Computed values

formula	symmetry	method	energy of formation [eV/atom]
LiSmO2	Pnma	r2SCAN	-3.06
DyMo2Al4	I4/mmm	r2SCAN	-0.43
SrLaMnO4	Cmmm	r²SCAN+U+rVV10	-3.05
YPtZn2	Cmcm	r2SCAN	-0.79